Calculations on P on O's site in α-Al2O3 (R-3c) (charge -1) with DFT-r2SCAN yield a shortest P–Al distance around P (×2) of 2.08 Å, a P–Al bond-stretching force constant (2 nearest Al neighbours) of 20.1 eV/Å², a 3rd to 4th shortest P–Al interatomic distance of 2.16 Å and a P–Al stretching force constant for the 3rd to 4th nearest Al atoms of 14.5 eV/Å².